First-principles data

According to GGA-PBEsol, GaAlAs2 in R3m (-2.4% biaxial strain in the (0001) plane, other dimensions held) (remark: without LO-TO splitting) has a highest zone-center phonon frequency of 388 cm⁻¹.
According to GW (G₀W₀@PBEsol), InP (-1% biaxial strain in the (001) plane) has a calculated band gap of 1.20 eV. As measured, unstrained InP (F-43m) has a band gap of 1.35 eV (300 K).
According to revPBE+D3(BJ), InPbTe2 in P4/mmm has a volume of 31.3 Å³ per atom.
At the PBE+D3(BJ) level, ordered MoSe$_{1.25}$Te$_{0.75}$ in P3m1, #156 (+1.2% biaxial strain in the (0001) plane) shows an energy relative to the unstrained cell of 3.367 meV/atom and a mean in-plane stress, positive in tension of 2.252 GPa.